First-principles data

r2SCAN+rVV10 predicts that the band of the O-H stretch of hydrogen-bonded OH bonded to Hf and Si (one mode per cell) at the reacting site before the step O-HfI3* + H2S → O-HfI2(SH)* + HI (earlier: HfI4 binds at O-H and loses I as HI) on α-cristobalite SiO$_2$(101) slab bearing 4.9 single silanols (≡Si-OH) per square nanometer of surface (1.6 nm² per periodic cell) (remark: such values missed their lab check in r2SCAN+rVV10; rough for a hydrogen-bonded group) has a Morse estimate of the anharmonic vibrational wave number of 3273 cm^-1.

r2SCAN+rVV10 gives the band of the N-H stretch of hydrogen-bonded NH bonded to two Si (the lower in wavenumber of 2 such; one mode per cell) at the reacting site after the step N-H* + SiCl4 → N-SiCl3* + HCl on β-phase Si$_3$N$_4$ (0001) surface with areal densities of 6.0 NH$_2$/nm² and 6.0 NH/nm² (1.5 nm² per periodic cell) (remark: such values missed their lab check in r2SCAN+rVV10; the product may have lower forms; rough for a hydrogen-bonded group) a Morse estimate of the anharmonic vibrational wave number of 2740 cm^-1.